First-principles data

Within r2SCAN+rVV10, initially bare amorphous HfO2, after replacing 2.5 O per nm² by 2 F each (1.20 nm² cell) (remark: a rebuilt layer, which a real surface needn't reach; one patch of a glass that a learned potential made) is found to have a mean Bader charge (added F bonded to 2 Hf) of -0.77 e and a mean F-Hf bond length (added F bonded to 2 Hf) of 2.172 Å. One Ar atom in amorphous SiOCN with 11% H (modelled as Si40O40N18C10H14) (at one cell's bottleneck, in a ring of 7 Si, 2 N and 5 O atoms, centred 1.81 Å from the nearest atom of the undisturbed glass, closest contact Ar to O 2.50 Å) was studied in PBE0-D3(BJ) on r2SCAN+rVV10 geometries (remark: not checked against measurements; the glass is a bond-switching model), where its barrier to permeation (highest point of the easiest path through the glass, relative to the free gas) equals 2.65 eV and its barrier to diffusion (highest point of the easiest path through the glass, relative to the lowest site) equals 2.93 eV. Within RPBE on rescaled rev-vdW-DF2 geometries, Sn-doped Mo(100) (one substitutional dopant, site 4.6 Å below the surface) (remark: the same calculation in rev-vdW-DF2 missed its lab check on pure metals) is found to have a substitution energy (Sn taken from solid α-Sn, Mo returned to solid Mo) of 1.15 eV. Within r2SCAN on HSE06 geometries, N on Al's site in wurtzite AlN (space group P63mc) (charge -3, spin 1/2, about C1 symmetry, nucleus: Al with 4 N at 1.81 to 1.90 Å, 2.33 Å from the atom with the most spin) (remark: the isotropic part lacks core polarization) is found to have an isotropic ²⁷Al hyperfine coupling a of 4.73 MHz and an axial ²⁷Al hyperfine coupling b (A∥ = a + 2b) of 2.02 MHz.